Simulation summary

According to HISS+SOC, triclinic Tl2Au2I3Br5 (#1) (remark: doubtful: it includes the strain energy of another functional's geometry) has an enthalpy of mixing ΔH_mix from the C2/m end members AuTlBr4 and AuTlI4 of 0.836 meV per atom.